Relaxed structures from a DFT study of Pb on Cd's site in CdTe (F-43m)

They can include metastable forms and reference structures, such as a clean host or a free molecule. Learned potentials proposed many of the starting structures, and made any amorphous part.

A periodic cell (Cd107PbTe108, charge +1, net moment 1 μB), relaxed in HSE06:
216
Lattice="0 0 19.6721 0 19.6724 0 -19.6724 0 0" pbc="T T T"
Cd -13.092 0 0
Cd -6.58 0 0
Pb -0.002 0.002 -0.001
Cd -9.837 3.285 0
Cd -3.337 3.337 0.04
Cd -6.571 6.571 0.004
Cd 0 6.58 0
Cd -16.388 9.837 0
Cd -9.837 9.836 0
Cd -3.285 9.837 0
Cd -13.102 13.102 0.004
Cd 0 13.092 0
Cd -16.337 16.337 0.042
Cd -9.836 16.388 0
Te -11.47 1.641 1.642
Te -4.933 1.64 1.641
Te -8.199 4.921 1.64
Te -1.64 4.933 1.64
Te -18.031 8.202 1.641
Te -11.472 8.201 1.643
Te -4.921 8.199 1.64
Te -14.751 11.473 1.64
Te -8.201 11.472 1.643
Te -1.641 11.47 1.641
Te -18.032 14.738 1.641
Te -11.473 14.751 1.64
Te -14.738 18.032 1.641
Te -8.202 18.031 1.641
Te -17.939 1.732 1.734
Te -14.738 4.934 1.65
Te -4.934 14.738 1.65
Te -1.732 17.939 1.733
Cd -9.836 0 3.285
Cd -3.336 0.04 3.335
Cd -13.101 3.282 3.282
Cd -6.572 3.29 3.29
Cd -0.041 3.336 3.336
Cd -16.391 6.572 3.282
Cd -9.836 6.561 3.282
Cd -3.29 6.572 3.289
Cd -13.111 9.837 3.282
Cd -6.562 9.836 3.282
Cd 0 9.837 3.285
Cd -16.383 13.101 3.29
Cd -9.837 13.111 3.282
Cd -3.282 13.101 3.282
Cd -19.631 16.336 3.336
Cd -13.101 16.383 3.29
Cd -6.572 16.391 3.282
Cd -16.336 19.631 3.336
Te -8.199 1.639 4.921
Te -1.64 1.64 4.933
Te -14.738 1.65 4.935
Te -18.022 4.934 4.934
Te -11.473 4.921 4.921
Te -4.919 4.92 4.92
Te -14.751 8.2 4.922
Te -8.197 8.197 4.92
Te -1.639 8.199 4.921
Te -18.033 11.473 4.922
Te -11.475 11.475 4.92
Te -4.921 11.472 4.922
Te -1.65 14.738 4.935
Te -14.752 14.752 4.92
Te -8.2 14.751 4.922
Te -18.032 18.032 4.935
Te -11.473 18.033 4.922
Te -4.934 18.022 4.934
Cd -6.57 0.003 6.57
Cd -0.001 0.001 6.58
Cd -16.391 3.282 6.572
Cd -9.836 3.283 6.561
Cd -3.29 3.289 6.571
Cd -13.112 6.561 6.56
Cd -6.561 6.561 6.561
Cd -0.003 6.571 6.57
Cd -16.39 9.837 6.561
Cd -9.836 9.836 6.56
Cd -3.283 9.836 6.561
Cd -19.669 13.102 6.57
Cd -13.111 13.111 6.561
Cd -6.561 13.112 6.56
Cd -16.383 16.383 6.571
Cd -9.837 16.39 6.561
Cd -3.282 16.391 6.572
Cd -13.102 19.669 6.57
Te -18.031 1.641 8.202
Te -11.472 1.643 8.201
Te -4.921 1.64 8.199
Te -14.751 4.921 8.2
Te -8.197 4.92 8.197
Te -1.64 4.921 8.199
Te -18.03 8.201 8.201
Te -11.475 8.198 8.198
Te -4.92 8.197 8.197
Te -14.752 11.475 8.198
Te -8.198 11.475 8.198
Te -1.643 11.472 8.201
Te -18.032 14.751 8.2
Te -11.475 14.752 8.198
Te -4.921 14.751 8.2
Te -14.751 18.033 8.199
Te -8.201 18.03 8.201
Te -1.641 18.031 8.202
Cd -16.387 0 9.836
Cd -9.837 0 9.836
Cd -3.285 0 9.836
Cd -13.112 3.283 9.837
Cd -6.561 3.283 9.835
Cd 0 3.285 9.836
Cd -16.39 6.562 9.836
Cd -9.836 6.56 9.836
Cd -3.282 6.561 9.835
Cd -13.113 9.836 9.836
Cd -6.56 9.836 9.836
Cd 0 9.837 9.836
Cd -16.39 13.111 9.836
Cd -9.836 13.113 9.836
Cd -3.283 13.111 9.836
Cd -13.111 16.39 9.836
Cd -6.562 16.39 9.836
Cd 0 16.388 9.836
Te -14.751 1.64 11.473
Te -8.201 1.643 11.472
Te -1.641 1.641 11.47
Te -18.033 4.921 11.473
Te -11.475 4.92 11.475
Te -4.921 4.922 11.472
Te -14.752 8.197 11.475
Te -8.198 8.198 11.475
Te -1.643 8.201 11.472
Te -18.03 11.472 11.472
Te -11.475 11.475 11.475
Te -4.92 11.475 11.475
Te -14.751 14.751 11.473
Te -8.197 14.752 11.475
Te -1.64 14.751 11.473
Te -18.031 18.031 11.47
Te -11.472 18.03 11.472
Te -4.921 18.033 11.473
Cd -13.102 0.004 13.102
Cd 0 0 13.092
Cd -16.383 3.29 13.101
Cd -9.837 3.283 13.111
Cd -3.282 3.282 13.099
Cd -19.669 6.571 13.101
Cd -13.112 6.561 13.111
Cd -6.561 6.561 13.112
Cd -16.39 9.836 13.111
Cd -9.836 9.836 13.112
Cd -3.282 9.837 13.111
Cd -13.112 13.112 13.112
Cd -6.561 13.112 13.111
Cd -0.003 13.103 13.102
Cd -16.391 16.391 13.1
Cd -9.836 16.39 13.111
Cd -3.29 16.383 13.101
Cd -6.571 19.669 13.101
Te -18.032 1.64 14.739
Te -4.935 1.651 14.737
Te -1.651 4.935 14.737
Te -18.022 14.738 14.738
Te -14.738 18.022 14.738
Te -1.64 18.032 14.739
Te -11.473 1.64 14.751
Te -14.753 4.92 14.753
Te -8.2 4.922 14.751
Te -18.033 8.199 14.751
Te -11.475 8.197 14.752
Te -4.921 8.2 14.751
Te -14.751 11.473 14.751
Te -8.197 11.475 14.752
Te -1.64 11.474 14.751
Te -11.473 14.751 14.751
Te -4.919 14.753 14.753
Te -8.199 18.033 14.751
Cd -16.337 0.04 16.337
Cd -19.631 3.338 16.335
Cd -0.041 16.337 16.336
Cd -3.338 19.631 16.335
Cd -9.837 0 16.387
Cd -13.102 3.29 16.383
Cd -6.573 3.282 16.39
Cd -16.383 6.571 16.383
Cd -9.837 6.561 16.39
Cd -3.282 6.573 16.39
Cd -13.112 9.836 16.39
Cd -6.561 9.837 16.39
Cd 0 9.837 16.387
Cd -16.391 13.101 16.39
Cd -9.836 13.112 16.39
Cd -3.29 13.102 16.383
Cd -13.101 16.391 16.39
Cd -6.572 16.383 16.382
Te -1.736 1.735 17.936
Te -17.939 17.939 17.94
Te -14.739 1.64 18.032
Te -8.202 1.641 18.031
Te -18.032 4.934 18.032
Te -11.473 4.921 18.033
Te -4.935 4.935 18.022
Te -14.751 8.199 18.033
Te -8.201 8.201 18.029
Te -1.641 8.202 18.031
Te -18.031 11.47 18.031
Te -11.472 11.472 18.029
Te -4.921 11.473 18.033
Te -14.738 14.738 18.022
Te -1.64 14.739 18.032
Te -8.199 14.751 18.033
Te -11.47 18.031 18.031
Te -4.934 18.032 18.032
Cd -16.337 3.336 19.632
Cd -3.336 16.337 19.632
Cd -13.102 6.571 19.669
Cd -6.57 13.103 19.669
